{"compound": "OH-terminated α-cristobalite SiO2(101) with 4.9 OH nm⁻² as single silanols", "system": "reaction O-Ti(C5H5)(NMe2)2* + H2O → O-Ti(C5H5)(NMe2)(OH)* + HNMe2 (co-reactant's ligand exchange; following O-H* + TiCp(NMe2)3 → O-Ti(C5H5)(NMe2)2* + HNMe2; the grafted Ti is bonded to one O of the surface), 1.63 nm² surface cell", "method": "r2SCAN+rVV10", "TS bond length of the new Ti-O bond [Å]": 2.24, "TS bond length of the new H-O bond [Å]": 1.60, "TS bond length of the new H-N bond [Å]": 1.42, "transition-state O-H bond length, shorter of the two bonds broken [Å]": 0.99, "transition-state O-H bond length, longer of the two bonds broken [Å]": 1.11, "TS bond length of the scissile Ti-N bond [Å]": 2.09}